{"compound": "TlNaS", "space_group": "No. 156", "method": "HLE17", "mean electron effective mass [electron masses]": 0.31}
{"compound": "Ga₂CuLiSe₄", "space_group": "No. 121", "system": "+1% uniaxial strain along [100]", "method": "HSE", "calculated smallest direct gap [eV]": 1.565, "energy relative to the unstrained cell [meV/atom]": 0.307, "uniaxial stress, positive in tension [GPa]": 0.438}
{"compound": "Ga₃AlO₄", "space_group": "No. 5", "method": "DFT-LDA", "mean electron effective mass [electron masses]": 0.32}
{"compound": "Sr3Sc2O6", "space_group": "I4/mmm", "system": "-2.4% biaxial strain in the (001) plane", "method": "r²SCAN", "volume [Å³ per atom]": 15}
{"compound": "Sn₂Sb₂Te₃Se₂", "space_group": "No. 8", "method": "MACE-MPA-0 (machine-learned potential)", "formation energy [eV per atom]": -0.2}
{"compound": "PdNiCl6", "space_group": "R-3", "method": "PBEsol+DMFT", "remark": "not the ground state", "largest lasting moment of a d shell in the paramagnet [μB]": 1.761, "largest instantaneous moment of a d shell [μB]": 1.845}
{"compound": "strontium zirconium oxide", "space_group": "No. 148", "method": "GGA-PBEsol", "lowest optical phonon at the zone centre (negative if imaginary) [cm⁻¹]": 131.8, "mean lattice thermal conductivity at 300 K [W/(m K)]": 6.760, "lattice thermal conductivity across the c axis at 300 K [W/(m K)]": 7.235, "mean lattice thermal conductivity at 300 K with a single isotope of each element [W/(m K)]": 6.788, "experiment": "SrZrO3 (Pnma): thermal conductivity 0.0226 W/(cm K) (ceramic, 298.2 K, 88% dense)"}
{"compound": "Ta₄ScHf", "space_group": "No. 216", "method": "HSE", "calculated band gap [eV]": 0.0}